With r2SCAN+rVV10, we obtain for Tl2ReBr4Cl2 in #12 a distance to the convex hull of 0.0 meV per atom, an energy of cohesion of 3.23 eV atom⁻¹, a volumetric mass density of 6.40 g/cm³ and a formation energy per atom including spin-orbit coupling of -0.820 eV atom⁻¹.
With DFT (r2SCAN), we obtain for Fe2Ni in #12 a N(EF) of 0.81 per eV per atom.
With DFT (r2SCAN), we obtain for Y3Au2Zn2Si4 in #71 a mean Bader effective charge QB of Y of 1.77 e, a mean Bader effective charge QB of Au of -1.82 e, a mean Bader effective charge QB of Zn of -0.02 e and a mean Bader effective charge QB of Si of -0.40 e.
Calculations on Y3AuO6 in P-1 with hybrid DFT (HSE06) yield a calculated energy band gap of 3.60 eV.
Calculations on Mg4Rh5In in #123 with DFT (r2SCAN) yield a bandwidth of hyperbolic dispersion of 0.00 eV and an avg. Im ε_inter for λ from 800 to 2500 nm of 19.
Calculations on HfCo6Al5 in Cmmm with DFT (r2SCAN) (remark: metallic, and in good metals electrons carry most of the heat) yield a B/G of 1.51, a compressional wave velocity of 6.54 km s⁻¹, a vt of 3.88 km s⁻¹, an average acoustic velocity of 4.30 km s⁻¹, a Debye temperature TD of 556 K and a glass limit of κ_lat of 1.5 W m⁻¹ K⁻¹.
Calculations on Ag2BrClF in #12 with hybrid DFT (HSE06) yield a calculated spin-resolved band gap (one channel) of 3.63 eV.
Calculations on the 99Ru Mössbauer effect in TiRuIrPt in #47 with DFT (r2SCAN) yield a Ru IS vs. Ru metal of -0.15 mm/s, a Ru quadrupole coupling constant of -0.08 mm/s, a Vzz at the Ru nucleus of -1.04 ×10²¹ V/m² and a ηQ(Ru) of 0.88.
Calculations on RbAg2Hg2F7 in #71 with DFT (r2SCAN) yield an electron DOS effective mass of 0.42 m_0, an effective density of states at the conduction band edge at room temperature of 6.7e+18 per cm³, an energy separation between the two lowest conduction bands of 1.76 eV, a mh of 2.0 m_0, a valence-band density-of-states effective mass of 6.0 m_0 and an effective density of states in the valence band at room temperature of 3.7e+20 per cm³.
Calculations on Fr4CdAs2 in R-3m with r2SCAN+rVV10 yield a ΔHf of -0.49 eV atom⁻¹.
With DFT (r2SCAN), we obtain for Ti3AlN in C2/m a ΔHf of -1.02 eV atom⁻¹.
Calculations on Sr2PdTiO6 in I4/m with DFT (r2SCAN) yield an abs(CQ) for Ti of 4.59 MHz and a highest nuclear quadrupole resonance frequency of titanium of 0.984 MHz.